- bare W(110) slab, reaction SiH3(NiPr2) → SiH2(NiPr2)* + H* (SiH3(NiPr2) = (diisopropylamino)silane) at a full inhibitor layer of butanethiol (bound by BuSH → C4H9* + S* + ½ H2; 2.7 per nm²), 1.48 nm² periodic slab, gas held at 10 Pa: transition-state theory on optB88-vdW//r2SCAN+rVV10 (remark: not checked against measurements; a higher saddle may lie on the way; the inhibitors move aside, over an unknown barrier; with estimated vibrations) Arrhenius E_a of the reaction from the adsorbed state at 250 °C 0.12 eV, decadic logarithm of the rate coefficient in s⁻¹ for reaction out of the adsorbed state at 250 °C 11.9, lg(k_rev/s⁻¹), T = 250 °C 4.6, base-10 logarithm of the reactive sticking coefficient, 250 °C 0.0